Simulation summary

Y2Ni3PtGe4 in P-4m2; r2SCAN meta-GGA; magnetisation μ0M 0.056 T; spin polarization at EF -7 %